Simulation summary

* CoPtPdNi intermetallic in P4mm, (110) slab, film thickness 7.5 Å: PBEsol surface energy σ 2.32 J m-2